Calculated properties

compound & space group & system & functional & remark & quadrupole coupling eQVzz/h of ¹¹⁵In [MHz] & net spin on the atom (in its Voronoi cell) [electrons] \\
\hline
InGaZnO4 & P2/m & Sb on Ga's site, Ga and Zn ordered in rows, charge +1, spin 1/2, about Cs symmetry, nucleus: In with 6 O at 2.15 to 2.27 Å, 3.78 Å from the atom with the most spin & r²SCAN on HSE06 geometries & this charge is never the stable one & 200 & 0.004 \\
bixbyite In$_{2}$O$_{3}$ & No. 206 & point defect $\mathrm{Ca_{In}}$, charge 0, spin 1/2, on the In site with 6 O at a mean 2.18 Å, about C1 symmetry, nucleus: In with 6 O at 2.12 to 2.24 Å, 2.23 Å from the atom with the most spin & PBEsol on HSE06 geometries & a lower, rearranged state exists & 149 & -0.004 \\